| Formula | Symmetry | Case | Theory | Volume [Å³ per atom] |
|---|---|---|---|---|
| ScCr4C4 | I4/m | at 2 gigapascals | SevenNet-0 (machine-learned potential) | 10.0 |